compound, system, method, lattice constant a [Å], "doped-site bond distance d_avg, averaged over the 8 nearest neighbours [Å]", volume change per atom [%]
fluorite-type PtSn2, "Ni substituting for Pt, 1 of 8 replaced", r²SCAN, 6.455, 2.731, -1.321